Simulation summary

Q: What does vdW-DF2 give for Sr2NF(001) (Fd-3m, No. 227) (film thickness 13.2 Å)?
A: The electron affinity is 2.43 eV.